Simulation summary

We ran harmonic transition-state theory on rev-vdW-DF2 on the decomposition of surface-bound HCN to surface-bound CN and hydrogen adatom on W(110) (remark: this method missed its lab check on barriers) and found that its log10 of the rate constant of the forward reaction in s⁻¹ at 200 °C is 2.1, its log10 of the rate constant of the forward reaction in s⁻¹ at 300 °C is 4.1, its log10 of the rate constant of the forward reaction in s⁻¹ at 400 °C is 5.5, its log10 of the reverse rate constant in s⁻¹ at 300 °C, per site at unit coverages is 2.7 and its log10 of the probability of reaction per surface impingement from the gas at 300 °C is 0.0.
We ran HSE06//r2SCAN+rVV10 on the removal of one surface atom as ZnF2(g) on rearranged form of fluorinated wurtzite ZnO(10-10), with F, after adsorbing 1.5 HF per nm² (1.34 nm² cell) (remark: not checked against measurements; a rebuilt layer, which a real surface needn't reach; an upper bound) and found that its ΔE_rem (minimum over sites found, any ligands supplied by the surface) is 2.27 eV.
We ran PBEsol on HSE06 geometries on an interstitial H atom neighboring a Si monovacancy in zinc blende Si0.5Ge0.5 (an ordered alloy, charge 0, spin 1/2, about Cs symmetry, nucleus: Si with 4 Ge at 2.40 to 2.41 Å, 6.08 Å from the atom with the most spin, mean of 2 alike) and found that its Voronoi spin population of the atom is 0.019 electrons.
When Si substituting for Ti at the coincidence interface of C54 TiSi2(001) with bcc Ta(110) (one antisite atom per 1.18 nm², matched at 6:15 surface cells, rotated by 10.7°, Ta strained by 1.6% and 0.2%, with a the shortest axis and c the longest) is calculated with DFT (PBEsol) (remark: the same calculation in r2SCAN missed its lab check; an idealized interface, with no sites tried inside the Ta; the conductor would break within itself first), the Rice–Wang change in ideal work of separation per antisite atom, antisite on the Ta fracture surface (negative if embrittling) is -0.60 eV.
When the gas-phase abstraction pathway from WBr5 + CH3 to WBr4 + CH3Br is calculated with PW6B95-D3(BJ)//ωB97X-D3(BJ) (remark: the same calculation in ωB97M-V missed its lab check on activation energies; strong spin-orbit coupling is left out), the enthalpy of activation at 298 K (triplet pathway, from separated reactants) is -9.4 kJ mol⁻¹.
We ran r2SCAN meta-GGA on an In atom (neighbours O at 2.13, 2.16, 2.17, 2.17, 2.18 and 2.20 Å; nearest metal In at 3.09 Å; 4.69 Å from the defect) at an O vacancy (charge +1; the missing O was bonded to 3 In and 1 Ga; nearest metals In at 2.0 Å, In at 2.1 Å, In at 2.4 Å, Ga at 2.4 Å and Ga at 2.9 Å) in InGaZnO4 with an amorphous structure (remark: not checked against measurements; a learned potential made the glass; this method's Ga and In couplings were 30 to 70% too small in two measured radicals; the isotropic part lacks core polarization; this form is never the stable one in HSE06) and found that its isotropic hyperfine constant A_iso of ¹¹⁵In is 102 MHz, its weakest principal hyperfine coupling to the indium-115 nucleus is 98.0 MHz, its ¹¹⁵In hyperfine coupling tensor principal component (intermediate in magnitude) is 99.0 MHz and its ¹¹⁵In hyperfine interaction along the principal axis of strongest coupling is 107 MHz.
We ran PBE0-D3(BJ)/SMD//B3LYP-D4 on Si-N hydrolysis in Si(NH2)2F-NHSiH3 (SiN cluster model, aqueous, ethylenediamine-assisted) (1 M etchant, 3 more waters treated explicitly, associative channel) (remark: this method missed its lab check; probably overstates the barrier, as another protonated group would leave first; ωB97M-V's Si-N barriers are far below those from measured etch rates) and found that its effective activation Gibbs energy at 25 °C (maximum rise above the lowest preceding minimum, reactants and off-path minima included) is 46.8 kJ mol⁻¹ and its log10 of the pseudo-first-order Eyring rate constant per bond in s⁻¹ at 25 °C and 1 mol/L etchant is 4.6.
We ran r2SCAN+rVV10 with HSE06 band edges + a hydrogenic model with r2SCAN's band mass on an interstitial Al atom in 2H-WSe2 (remark: a lower state may be missing) and found that its (0/+) level relative to the valence band maximum is 1.45 eV and its (0/+) level's depth below the conduction band minimum is 0.06 eV.
When an O atom (bonded to 3 Al at 1.82 to 1.95 Å; 5.2 Å from the defect's centre; 3.3 Å into the amorphous Al2O3 from the interface at the Ga face (0001) of Al0.25Ga0.75N) at an O vacancy (charge +2; 4.8 Å into the amorphous Al2O3 from the interface at the Ga face (0001) of Al0.25Ga0.75N) in a stack of Al2O3/Al0.25Ga0.75N(0001) interface is calculated with HSE06 ΔSCF (remark: atoms' shifts narrowly missed their lab check; one small model of the interface; the glass has partly ordered; includes a wider rearrangement of the stack), the O 1s CLS vs. the same atom with the defect absent is 1.24 eV.
When an In atom (bonded to 6 O; 3.54 Å from the defect) at interstitial H (charge +1; as a hydroxyl; nearest metals Zn at 2.4 Å, In at 2.5 Å, In at 2.6 Å, In at 2.7 Å and In at 2.7 Å) in amorphous oxide with a metal composition of In:Ga:Zn = 4:1:1 is calculated with HSE06 on r2SCAN geometries (remark: such values missed their lab check, which had only other elements; a learned potential made the glass; the sign means little, as η is near 1), the ¹¹⁵In NMR quadrupolar coupling parameter C_Q is -83 MHz.
We ran DFT (PBEsol) on Ta3B2 in P4/mbm, #127 (r2SCAN-optimized geometry) and found that its product of bulk resistivity and electron mean free path for current along a, with constant mean free path is 17.5 ×10⁻¹⁶ Ω m², its (ρ₀λ)_c, constant mean free path is 11.1 ×10⁻¹⁶ Ω m² and its ρ·λ (constant-MFP model, with ρ taken as 3/Tr σ) is 14.7 ×10⁻¹⁶ Ω m².
When a single-atom S adsorbate on free-standing puckered SnS monolayer is calculated with dielectric-dependent range-separated hybrid r2SCAN (remark: such values missed their lab check), the (2−/0) level relative to the valence band maximum is 2.26 eV, the (2−/0) level's depth below the conduction band minimum is 0.82 eV and the vacuum-aligned ε(0/-2) is -3.41 eV.
We ran transition-state theory on r2SCAN+rVV10 on the reaction [C2H3O2]* + MoCp2H2 → H* + [C2H3O2]MoH(C5H5)2* (MoCp2H2 = bis(cyclopentadienyl)dihydridomolybdenum) at a full inhibitor layer of acetic acid (bound by AcOH → C2H3O2* + ½ H2; 5.6 per nm²), less one molecule per cell, on bare TiN(100) (1.78 nm² cell, gas at 10 Pa) (remark: not checked against measurements; a spectator ligand has slipped on or left its metal; from a constrained structure, not a true saddle; the constraint may raise the top; with estimated vibrations) and found that its decadic logarithm of the reverse reaction rate constant, k in s⁻¹, at 250 °C is 3.3.
We ran HSE06 + transition-state theory with a kT/h prefactor on a regular Si-N bond near the interface of Si2N2O on Si(001) (2.2 Å into the amorphous Si2N2O from interface 1, total charge 0, reaction: Si-N + H2 → Si-H + H-N) (remark: one path at one site in one model; not checked against measurements) and found that its lg(k_f/s⁻¹), ZPE-corrected, at 125 °C is 0.9, its lg(k_f/s⁻¹), ZPE-corrected, at 400 °C is 6.1, its log10 k_r (s⁻¹, ZPE-corrected, T = 125 °C) is -8.2 and its log10 k_r (s⁻¹, ZPE-corrected, T = 400 °C) is 0.7.
When SiF3I adsorbed on Si-terminated tetragonal MoSi2(112) is calculated with optB88-vdW//rev-vdW-DF2 (remark: the same calculation in rev-vdW-DF2 missed its lab check), the adsorption energy E_ads (negative = bound) is -0.46 eV and the energy of formation from HF(g), SiH4(g), HI(g) and H2(g) is -5.06 eV.
When the substitutional Al-F pair (both on Cu sites) in Cu in Fm-3m, #225 (cell with 108 lattice sites, actual separation 1.80 Å, nominal site separation 2.53 Å, 4 mutual host neighbours) is calculated with r2SCAN meta-GGA, the closest F-Cu contact is 2.37 Å and the offset Δr(F) from the lattice site is 0.76 Å.